Computed values

Si(OEt)4 adsorbed on bare cubic TaN(100), distorted (0.65 intact molecules per nm²) was studied in rev-vdW-DF2 (remark: the thin slab distorts; the surface is metastable, as it has a lower form), where its min. d(O–Ta), adsorbate O to surface Ta equals 2.21 Å.